{"formula": "tetragonal ZrAgZn2", "sg": "P4/mmm", "case": "neutral Zn on the Zr site (Zn_Zr), supercell size: 32 atoms, reference: pure elements", "xc": "r2SCAN", "energy of formation [eV]": 0.7}
{"formula": "monoclinic Ga7P2Sb5", "sg": "Cm", "case": "neutral Ga vacancy defect (Vac_Ga) (site 7 of 7), supercell size: 42 atoms, reference: pure elements", "xc": "PET-OMat-S (machine-learned potential)", "energy of formation [eV]": 2.4}
{"formula": "Sr2MgAu4Si3", "sg": "P-4m2", "case": "neutral Mg vacancy, 40-atom cell, from the pure elements", "xc": "HSE06", "remark": "doubtful: it includes the strain energy of another functional's geometry", "energy of formation [eV]": 0.6}
{"formula": "orthorhombic AuTlSb", "sg": "Pna21", "case": "neutral Tl on the Sb site (Tl_Sb) (site 2 of 2), supercell size: 24 atoms, reference: pure elements", "xc": "PBEsol", "energy of formation [eV]": 0.5}
{"formula": "NbSi", "sg": "P213", "case": "neutral Nb vacancy, 32-atom cell, Si-rich", "xc": "HSE06", "remark": "doubtful: it includes the strain energy of another functional's geometry", "energy of formation [eV]": 3.3}
{"formula": "IrCu7", "sg": "Fm-3m", "case": "neutral Cu-on-Ir antisite, 32-atom cell, Cu-rich", "xc": "HSE06", "remark": "doubtful: it includes the strain energy of another functional's geometry", "energy of formation [eV]": -0.1}
{"formula": "trigonal Pt3Pd3GeSi2", "sg": "P3", "case": "neutral Pt vacancy defect (Vac_Pt), supercell size: 27 atoms, reference: pure elements", "xc": "SevenNet-l3i5 (machine-learned potential)", "energy of formation [eV]": 0.9}
{"formula": "Pt2SSe3", "case": "neutral S vacancy defect (Vac_S) (site 1 of 2) in a sheet, supercell size: 36 atoms, reference: pure elements", "xc": "TM", "remark": "doubtful: it includes the strain energy of another functional's geometry", "energy of formation [eV]": 2.2}
{"formula": "Ca2RhPt3Ga4", "sg": "P-4m2", "case": "neutral C interstitial, 30-atom cell, from the pure elements", "xc": "PET-MAD-S 1.6 (machine-learned potential)", "energy of formation [eV]": 2.9}
{"formula": "V2AlN", "sg": "R-3m", "case": "neutral N interstitial, 28-atom cell, from the pure elements", "xc": "vdW-DF2", "remark": "doubtful: it includes the strain energy of another functional's geometry", "energy of formation [eV]": -1.2}
{"formula": "Sc5SbTe5", "sg": "P-1", "case": "neutral Te vacancy (site 1 of 3), 33-atom cell, from the pure elements", "xc": "HSE06", "remark": "doubtful: it includes the strain energy of another functional's geometry", "energy of formation [eV]": 3.9}
{"formula": "orthorhombic W2TiMoTe8", "sg": "Pmm2", "case": "neutral Te self-interstitial (Te_i), supercell size: 24 atoms, reference: pure elements", "xc": "rev-vdW-DF2", "remark": "doubtful: it includes the strain energy of another functional's geometry", "energy of formation [eV]": 3.1}
{"formula": "monoclinic CaMg8Al4", "sg": "C2/m", "case": "neutral Ca self-interstitial (Ca_i), supercell size: 26 atoms, reference: pure elements", "xc": "AM05", "remark": "doubtful: it includes the strain energy of another functional's geometry", "energy of formation [eV]": 1.9}
{"formula": "orthorhombic Ag5In2Sn", "sg": "Pmmm", "case": "neutral Ag vacancy defect (Vac_Ag) (site 2 of 4), supercell size: 32 atoms, reference: pure elements", "xc": "r2SCAN+SOC", "remark": "doubtful: it includes the strain energy of another functional's geometry", "energy of formation [eV]": 0.0}
{"formula": "orthorhombic Ba2HgS3", "sg": "Pnma", "case": "neutral S vacancy defect (Vac_S) (site 3 of 3), supercell size: 48 atoms, reference: pure elements", "xc": "r2SCAN+SOC", "remark": "doubtful: it includes the strain energy of another functional's geometry", "energy of formation [eV]": 1.9}
{"formula": "rhombohedral Ca2SnBiO6", "sg": "R3", "case": "neutral H interstitial (H_i), supercell size: 30 atoms, reference: pure elements", "xc": "r2SCAN", "energy of formation [eV]": 1.4}